Calculated properties

[r2SCAN+rVV10 shifted to the HSE06 gap] C6H14O6 [P21]: refractive index at 589 nm (along b) = 1.57, refractive index at 589 nm (at 4° from a) = 1.58, refractive index at 589 nm (nearly perpendicular to the ab plane) = 1.60